DFT results

a free-standing (101) film of 5 cation layers cut from tetragonal (P42/nmc) HfO2 (indexed on a 3.6 × 3.6 × 5.2 Å cell, with 3 HCl taken up on each face per 45 Å² cell) was studied in r2SCAN+rVV10 (remark: not checked against measurements; it may have no barrier to the lower form; only metastable), where its mean QTAIM charge of surface O with 4 nearest-neighbour cations equals -1.33 e, its mean metal–ligand bond length of surface OH species attached to 2 metal centres equals 2.16 angstrom, its average Bader charge per surface OH group with 2 cation neighbors equals -0.68 e, its mean metal–ligand bond length of surface OH species attached to 3 metal centres equals 2.27 angstrom and its average Bader charge per surface OH group with 3 cation neighbors equals -0.70 e.